When the migration of a lattice Ni atom into a neighboring V_Ni site in orthorhombic Al$_3$Ni in Pnma, orthorhombic (3.77 Å jump with fractional vector 0.5, 0, -0.39) is calculated with LAK + a wind-force scattering model (remark: the same calculation in r2SCAN missed its lab check; its sign is often wrong in transition metals; the jump passes through an intermediate minimum), the electron-wind coefficient K, the wind's effective charge times the resistivity (negative if pushed along the electron flow) (current along the jump) is -266 μΩ cm.
We ran PBEsol + a wind-force scattering model on the vacancy-mediated jump of one Sn solute atom into an adjacent vacant Ru site in hexagonal Ru in P6$_3$/mmc, hexagonal (2.7 Å jump with fractional vector 1, 1, 0) (remark: the same calculation in r2SCAN missed its lab check; its sign is often wrong in transition metals) and found that its electron-wind coefficient K, the wind's effective charge times the resistivity (negative if pushed along the electron flow) (current along the jump) is 82 μΩ cm.
We ran LAK + a wind-force scattering model on the jump of one host Zr atom into a neighboring Zr vacancy in ZrSi2 in Cmcm (3.67 Å jump with fractional vector 0, 0, -1) (remark: the same calculation in r2SCAN missed its lab check; its sign is often wrong in transition metals) and found that its electron-wind coefficient K, the wind's effective charge times the resistivity (negative if pushed along the electron flow) (current along the jump) is -259 μΩ cm.
We ran RPBE + a wind-force scattering model on the vacancy-mediated jump of one W solute atom into an adjacent vacant Ta site in cubic Ta in Im$\bar{3}$m, cubic (2.86 Å jump with fractional vector 0.5, 0.5, 0.5) (remark: the same calculation in r2SCAN missed its lab check; its sign is often wrong in transition metals) and found that its electron-wind coefficient K, the wind's effective charge times the resistivity (negative if pushed along the electron flow) (current along the jump) is 115 μΩ cm.
We ran r2SCAN + a wind-force scattering model on the jump of one solute Ta atom into a neighboring Cu vacancy in Cu in Fm-3m (2.53 Å jump with fractional vector 0, 0.5, 0.5) (remark: this method missed its lab check; may depend on the cell's size) and found that its electron-wind coefficient K, the wind's effective charge times the resistivity (negative if pushed along the electron flow) (current along the jump) is -574 μΩ cm.
We ran LAK + a wind-force scattering model on the migration of a lattice Mo atom into a neighboring V_Mo site in tetragonal Mo$_5$Si$_3$ in I4/mcm, tetragonal (2.72 Å jump with fractional vector 0.2, -0.2, 0, from the 16k Mo site to an equivalent one) (remark: the same calculation in r2SCAN missed its lab check; the calculated sign isn't robust; its sign is often wrong in transition metals) and found that its electron-wind coefficient K, the wind's effective charge times the resistivity (negative if pushed along the electron flow) (current along the jump) is 48 μΩ cm.
When the migration of a lattice Si atom into a neighboring V_Si site in tetragonal LaSi$_2$ in I4$_1$/amd, tetragonal (2.44 Å jump with fractional vector -0.5, 0, 0.08) is calculated with LAK + a wind-force scattering model (remark: the same calculation in r2SCAN missed its lab check; its sign is often wrong in transition metals), the electron-wind coefficient K, the wind's effective charge times the resistivity (negative if pushed along the electron flow) (current along the jump) is -250 μΩ cm.
We ran PBEsol + a wind-force scattering model on the jump of one host Si atom into a neighboring Si vacancy in ZrSi in Cmcm (3.76 Å jump with fractional vector 0, 0, -1) (remark: the same calculation in r2SCAN missed its lab check; its sign is often wrong in transition metals) and found that its electron-wind coefficient K, the wind's effective charge times the resistivity (negative if pushed along the electron flow) (current along the jump) is 192 μΩ cm.
We ran RPBE + a wind-force scattering model on the migration of a lattice Al atom into a neighboring V_Al site in monoclinic Al$_8$Mo$_3$ in C2/m, monoclinic (2.68 Å jump with fractional vector -0.05, -0.5, 0.18, from the 4i Al site whose nearest neighbor is Al at 2.68 Å to the 4i Al site whose nearest neighbor is Al at 2.68 Å, cell with β = 101°) (remark: the same calculation in r2SCAN missed its lab check; the scattering model may not suit this case; may be far off, as the crystal has few carriers; the calculated sign isn't robust; its sign is often wrong in transition metals) and found that its electron-wind coefficient K, the wind's effective charge times the resistivity (negative if pushed along the electron flow) (current along the jump) is -125 μΩ cm.
When the vacancy-mediated jump of one Cu solute atom into an adjacent vacant Ir site in cubic Ir in Fm$\bar{3}$m, cubic (2.72 Å jump with fractional vector 0, 0.5, 0.5) is calculated with LAK + a wind-force scattering model (remark: the same calculation in r2SCAN missed its lab check; the calculated sign isn't robust; its sign is often wrong in transition metals), the electron-wind coefficient K, the wind's effective charge times the resistivity (negative if pushed along the electron flow) (current along the jump) is 3 μΩ cm.
When the migration of a lattice Si atom into a neighboring V_Si site in orthorhombic PdSi in Pnma, orthorhombic (3.61 Å jump with fractional vector 0.15, -0.5, -0.5) is calculated with r2SCAN + a wind-force scattering model (remark: this method missed its lab check; its sign is often wrong in transition metals), the electron-wind coefficient K, the wind's effective charge times the resistivity (negative if pushed along the electron flow) (current along the jump) is -127 μΩ cm, the electron-wind coefficient K, the wind's effective charge times the resistivity (negative if pushed along the electron flow) (current along b) is -272 μΩ cm and the electron-wind coefficient K, the wind's effective charge times the resistivity (negative if pushed along the electron flow) (current along c) is -73 μΩ cm.
When the jump of one solute Co atom into a neighboring W vacancy in W in Im-3m (2.74 Å jump with fractional vector 0.5, 0.5, 0.5) is calculated with PBEsol + a wind-force scattering model (remark: the same calculation in r2SCAN missed its lab check; the functionals differ widely; its sign is often wrong in transition metals), the electron-wind coefficient K, the wind's effective charge times the resistivity (negative if pushed along the electron flow) (current along the jump) is -195 μΩ cm.
When the migration of a lattice Hf atom into a neighboring V_Hf site in orthorhombic HfSi in Pnma, orthorhombic (3.38 Å jump with fractional vector 0.15, 0.5, 0.5) is calculated with r2SCAN + a wind-force scattering model (remark: this method missed its lab check; its sign is often wrong in transition metals), the electron-wind coefficient K, the wind's effective charge times the resistivity (negative if pushed along the electron flow) (current along the jump) is -107 μΩ cm, the electron-wind coefficient K, the wind's effective charge times the resistivity (negative if pushed along the electron flow) (current along b) is -136 μΩ cm and the electron-wind coefficient K, the wind's effective charge times the resistivity (negative if pushed along the electron flow) (current along c) is -58 μΩ cm.
We ran RPBE + a wind-force scattering model on the vacancy-mediated jump of one Mo solute atom into an adjacent vacant Ag site in cubic Ag in Fm$\bar{3}$m, cubic (2.9 Å jump with fractional vector 0, 0.5, 0.5) (remark: the same calculation in r2SCAN missed its lab check; the functionals differ widely; not relaxed in its magnetic state) and found that its electron-wind coefficient K, the wind's effective charge times the resistivity (negative if pushed along the electron flow) (current along the jump) is -343 μΩ cm.
We ran LAK + a wind-force scattering model on the jump of one host Hf atom into a neighboring Hf vacancy in HfSi2 in Cmcm (3.58 Å jump with fractional vector 0, -0.21, -0.5) (remark: the same calculation in r2SCAN missed its lab check; another atom leaves its site on the way; its sign is often wrong in transition metals) and found that its electron-wind coefficient K, the wind's effective charge times the resistivity (negative if pushed along the electron flow) (current along the jump) is 23 μΩ cm.
When the migration of a lattice Al atom into a neighboring V_Al site in monoclinic CuAl in C2/m, monoclinic (2.9 Å jump with fractional vector 0.25, 0, 0.01, from the 4i Al site whose nearest neighbor is Cu at 2.50 Å to an equivalent one, cell with β = 125°) is calculated with RPBE + a wind-force scattering model (remark: the same calculation in r2SCAN missed its lab check), the electron-wind coefficient K, the wind's effective charge times the resistivity (negative if pushed along the electron flow) (current along the jump) is -67 μΩ cm.